DFT results

Calculations on hydrogen in molybdenum with 50 ppm of titanium at −1.5 GPa and 141°C with PBE (remark: positive pressure is hydrostatic tension) yield a migration energy barrier of 0.120 eV and an E<sub>bind</sub> (trap) of 0.208 eV. With PBE, we obtain for H in a dilute Cu–Ti alloy (10000 ppm Ti) at 150 °C a migration energy barrier of 0.355 eV and an E<sub>bind</sub> (trap) of 0.177 eV. Calculations on H in a dilute Rh–Ir alloy (100 ppm Ir) at 150 °C with LDA yield a migration energy barrier of 0.557 eV, an E<sub>bind</sub> (trap) of -0.00795 eV, a log₁₀ of the effective diffusivity D<sub>eff</sub> in m²/s of -12.96 and a log10 of the permeability in mol m⁻¹ s⁻¹ Pa^(−1/2) of -12.83. Calculations on hydrogen in molybdenum with 10 ppm of scandium at +0.8 GPa and 250°C with PBE (remark: positive pressure is hydrostatic tension) yield a migration energy barrier of 0.119 eV and an E<sub>bind</sub> (trap) of 0.264 eV.